First-principles data

DFT (LDA) predicts that a nanosheet of GeSb₂Se₂Te₂ (R3m, #160) (number of layers: 1) has a calculated band gap of 0.41 eV.

DFT-PBE predicts that a (001) film of Hg (about 8 Å thick, with In for the outermost Hg) (remark: doubtful) has a density of states N(E) averaged over approximately EF ± 0.2 eV of 0.552 states/eV per atom.

DFT-PBEsol gives the AlB2-type B₂Nb (10-11) surface (P6/mmm, #191) (slab thickness = 16.6 Å) a work function φ of 4.47 eV. When B2Nb (P6/mmm) is measured, the work function is 3.65 eV (probably effective work function, type uncertain, thermionic emission).

DFT (LDA) predicts that CaLi₂O₄Si (I-42m, #121) has a calculated band gap of 5.36 eV.

PBE+D3(BJ) gives the point defect Cl(Se) (site 1 of 3) in ordered BiTe₀.₅Se₀.₅ (P3m1, #156) (site fraction 1/9) (remark: doubtful) a substitution energy of -0.15 eV.

DFT (LDA) gives Ba₃K (P6₃/mmc, #194) an average volume per atom of 56.4 Å^3/atom.

DFT-PBEsol predicts that CMo₂ (P-3m1, #164) has a density of states N(E) averaged over approximately EF ± 0.2 eV of 0.489 states/eV per atom and an average band velocity magnitude at EF of 6.191 10⁵ m/s.

DFT (LDA) predicts that HfN₂OTi₂ (I4mm, #107) has a formation energy from the elements of -2.39 eV/atom.

PET-OMat-S+D3(BJ) (machine-learned potential) predicts that a nanosheet of PtS₂Se₂Sn (Pm, #6) (number of layers: 1) has a cleavage energy of 0.47 J m⁻².

DFT-PBEsol predicts that the point defect Sc(Cr) in a sheet of CrGeTe₃ (site fraction 1/6) has an ionization energy of 5.02 eV.

DFT-PBE gives a (10-10)-cut slab of ordered Ga₀.₅Al₀.₅ (thickness ≈ 8 Å, indexed as {211} in the underlying cubic cell, Sn substituted for the outermost Al) a density of states N(E) averaged over approximately EF ± 0.2 eV of 0.385 states/eV per atom.

DFT-PBEsol predicts that the point defect V(Ta) (q = 0) in ordered Ta₀.₂₅Nb₀.₇₅N (C2, #5) (32-atom simulation cell) has a density of states N(E) averaged over approximately EF ± 0.4 eV of 0.223 states/eV per atom.

DFT-PBE gives the point defect V(N) (q = 0) (next to 3 Ge and 1 Si) in ordered Ge₂.₅Si₀.₅N₄ (F-43m, #216) (28-atom simulation cell) a calculated largest energy gap near the Fermi level of 0.232 eV and a calculated highest occupied to lowest unoccupied eigenvalue gap of 0.000 eV.

DFT-PBEsol gives the (110) surface of bcc Fe (Im-3m) (16.0 Å film) (remark: doubtful: it includes the strain energy of another functional's geometry) a surface energy γ of 2.88 J m⁻². Measurements on Fe (Im-3m) find a mean surface energy of 1.95 J/m² (in ultra high vacuum or helium).

DFT-HSE06 gives wurtzite AlP (P63mc) a calculated band gap of 2.70 eV. Experiment gives AlP (F-43m) a band gap of 2.4 eV (300 K).

DFT-r2SCAN predicts that the point defect Li(Sn) (q = 0) in AgLi₂Sn (Fm-3m, #225) (32-atom simulation cell) has an average displacement of first-nearest-neighbor atoms away from the defect site of 0.009 Å and a maximum host-atom displacement of 0.031 Å.

PBE+D3(BJ) gives ZrSnS2Se2 (P3m1) a unit-cell edge length a of 3.714 Å and a lattice constant c of 11.77 Å.

DFT-r2SCAN predicts that the point defect Sb(Se) in HSeY (P-6m2, #187) (site fraction 1/8) has a total spin moment per cell of 0.926 μB and a max. atomic spin moment ms of 0.260 μB.

r2SCAN+SOC gives the (110) surface of Ta2WRu (P4/mmm) (4.5 Å film) (remark: doubtful: it includes the strain energy of another functional's geometry) a surface energy γ of 2.92 J m⁻².

LDA+U predicts that ordered Ba₀.₅Sr₀.₅HfO₃ (I-42m, #121) has a calculated band gap of 3.91 eV.

DFT-r2SCAN gives AlInN₆Sc₄ (Cmmm, #65) (remark: doubtful: the cell and its end members may not have kept one structure) a formation energy referenced to the I4/mmm phases of Sc₂InN₃ and Sc₂AlN₃ of 21.74 meV atom⁻¹.

PET-OMat-S (machine-learned potential) gives the point defect Taᵢ (q = 0) in BaLi₂O₇Ta₂ (I4/mmm, #139) (24-atom simulation cell, with respect to the elemental phases) an E_form of 3.03 eV.

DFT-PBEsol predicts that BiO₆Pb₂S₆Sb₃ (P1, #1) (remark: doubtful) has a conduction-band effective mass of 0.74 m_e.

DFT-r2SCAN predicts that wolframite InO₄Ta (P2/c, #13) has a formation energy from the elements of -2.63 eV/atom.

DFT-PBE predicts that CoIr₂Si₆ (P-3m1, #164) has a density of states N(E) averaged over approximately EF ± 0.4 eV of 0.355 states/eV per atom.

PBE0@PBE predicts that the scheelite-type AgO₄Re (001) surface (slab thickness = 5.8 Å) has an ionization energy of 8.85 eV.

DFT-PBE predicts that the point defect V(Si) (q = 0) (site 1 of 2) in NbSi₄Ti₃ (Pmmm, #47) (biaxially strained by +1% in the (001) plane (ordered-cell indices), supercell of 32 atoms) has a density of states N(E) averaged over approximately EF ± 0.4 eV of 0.666 states/eV per atom.

DFT-PBEsol gives a neutral N vacancy (next to 1 Hf, 3 Ti and 2 Zr) in HfZrTi2N4 (I-4m2) (32-atom cell) a density of states N(E) averaged over approximately EF ± 0.4 eV of 0.411 states/eV per atom.

DFT-PBE gives the L11 CoPt (10-10) surface (slab thickness = 4.7 Å) a surface energy γ of 1.86 J m⁻².

DFT-PBE gives the ordered GaAs₀.₈Sb₀.₂ (100) surface (Imm2, #44) (slab thickness = 6.1 Å) (remark: doubtful: it includes the strain energy of another functional's geometry) a surface energy γ of 0.56 J m⁻².

PET-MAD-S 1.6 (machine-learned potential) gives the point defect Zr(La) in La₂Zn₁₇ (R-3m, #166) (site fraction 1/4) a substitution energy of 1.16 eV.

DFT-PBE predicts that the point defect Fe(Nb) in NbS₄W (P-6m2, #187) (site fraction 1/4) (remark: doubtful) has a density of states N(E) averaged over approximately EF ± 0.4 eV of 0.146 states/eV per atom.